DFT results

With ωB97X-D3(BJ), we obtain for an intermediate of the gas-phase oxidative addition RhCp + H2 → RhH2Cp (triplet, with both the old and the new bonds) an entropy relative to the separated reactants at 298 K and 1 bar of -83.4 J/(mol K), a Hirshfeld group charge Q of the atoms originating from the first reactant of 0.00 e and an excess of spin-up over spin-down electrons on the first reactant's atoms of 1.93. With ωB97X-D3(BJ), we obtain for the entrance-channel complex of the gas-phase Al(C2H5)3 + CH3 → Al(CH3CH)(C2H5)2 + CH4 abstraction (doublet) an entropy relative to the separated reactants at 298 K and 1 bar of -127.3 J/(mol K), an Al–C bond length (additional bond between the reactants) of 2.47 Å, an Al-C Mayer bond order (extra bond between the reactants) of 0.39, a Hirshfeld group charge Q of the atoms originating from the first reactant of -0.17 e and an excess of spin-up over spin-down electrons on the first reactant's atoms of 0.18. Calculations on the complexed product pair [Mo(NH2)F5···SiF(NH2)3] from the reaction of MoF6 with Si(NH2)4 in the gas phase (singlet; second reactant: a molecular model of an amino group; surface modeled: silicon nitride) with ωB97X-D3(BJ) yield an entropy relative to the separated reactants at 298 K and 1 bar of -127.7 J/(mol K) and a Hirshfeld group charge Q of the atoms originating from the first reactant of -0.29 e. With ωB97X-D3(BJ), we obtain for the RuCl2(CO)3···SiH2 reactant complex on the gas-phase insertion pathway to Ru(SiH2Cl)Cl(CO)3 (singlet) an entropy relative to the separated reactants at 298 K and 1 bar of -166.1 J/(mol K), a Ru–H bond length (additional bond between the reactants) of 1.72 Å, a Ru-H Mayer bond order (extra bond between the reactants) of 0.49 and a Hirshfeld group charge Q of the atoms originating from the first reactant of 0.07 e. With ωB97X-D3(BJ), we obtain for an intermediate of the gas-phase oxidative addition Ru(dmbd)(CO)2 + CH4 → RuH(dmbd)(CH3)(CO)2 (singlet, with both the old and the new bonds; dmbd: 2,3-dimethylbutadiene) an entropy relative to the separated reactants at 298 K and 1 bar of -129.2 J/(mol K) and a Hirshfeld group charge Q of the atoms originating from the first reactant of -0.05 e. Calculations on the reactant complex of the gas-phase protolysis GaF3 + HCOOH → Ga(HCOO)F2 + HF (singlet) with ωB97X-D3(BJ) yield an entropy relative to the separated reactants at 298 K and 1 bar of -161.0 J/(mol K) and a Hirshfeld group charge Q of the atoms originating from the first reactant of -0.21 e. With ωB97X-D3(BJ), we obtain for the product complex of the gas-phase reaction Al(CH3CH(CH3)O)(CH3)2 + SiCl(OSiH3)3 → Al(CH3)2Cl + Si(OSiH3)3(OCH(CH3)2) (singlet; second reactant: a molecular model of a chloride; surface modeled: silica) an entropy relative to the separated reactants at 298 K and 1 bar of -254.0 J/(mol K) and a Hirshfeld group charge Q of the atoms originating from the first reactant of 0.09 e. With ωB97X-D3(BJ), we obtain for the entrance-channel complex of the gas-phase WOF4 + HCOOH → WO(HCOO)F3 + HF protolysis (singlet) an entropy relative to the separated reactants at 298 K and 1 bar of -159.9 J/(mol K) and a Hirshfeld group charge Q of the atoms originating from the first reactant of -0.16 e. With ωB97X-D3(BJ), we obtain for the pre-reaction complex of the gas-phase ligand exchange MoO2F2 + AlCl3 → MoO2ClF + AlCl2F (singlet) an entropy relative to the separated reactants at 298 K and 1 bar of -165.0 J/(mol K), an O–Al bond length (additional bond between the reactants) of 1.82 Å, an O-Al Mayer bond order (extra bond between the reactants) of 0.70 and a Hirshfeld group charge Q of the atoms originating from the first reactant of 0.07 e. With ωB97X-D3(BJ), we obtain for a reaction intermediate (ScCl3 + SiF2 → Sc(SiClF2)Cl2, insertion, gas phase) (singlet, with both the old and the new bonds) an entropy relative to the separated reactants at 298 K and 1 bar of -154.6 J/(mol K), a Sc···F separation in the shorter of the additional bonds joining the reactants of 2.15 Å, a bond order (Mayer) of the shorter extra scandium–fluorine bond joining the two reactants of 0.29, a Sc–F bond length for the longer additional bond between the two reactants of 2.42 Å, a Sc-F Mayer bond index for the longer of the additional bonds between the reactant fragments of 0.17 and a Hirshfeld group charge Q of the atoms originating from the first reactant of -0.02 e. Calculations on the reactant complex of the gas-phase reaction Ru(chd)(CO)2 + Si(OH)(OSiH3)3 → RuH(OSi(OSiH3)3)(chd)(CO)2 (singlet; second reactant: a molecular model of a lone silanol; surface modeled: silica; chd: 1,3-cyclohexadiene) with ωB97X-D3(BJ) yield an entropy relative to the separated reactants at 298 K and 1 bar of -227.4 J/(mol K), a Ru–Si bond length (additional bond between the reactants) of 2.40 Å, a Ru-Si Mayer bond order (extra bond between the reactants) of 0.75, a Ru–H bond length (additional bond between the reactants) of 1.63 Å, a Ru-H Mayer bond order (extra bond between the reactants) of 0.57 and a Hirshfeld group charge Q of the atoms originating from the first reactant of 0.19 e. With ωB97X-D3(BJ), we obtain for the pre-reaction complex of the gas-phase silylation Ta(CH3)3Cl2 + Si2H6 → Ta(SiH3)(CH3)3Cl + SiH3Cl (singlet) an entropy relative to the separated reactants at 298 K and 1 bar of -131.4 J/(mol K) and a Hirshfeld group charge Q of the atoms originating from the first reactant of 0.03 e.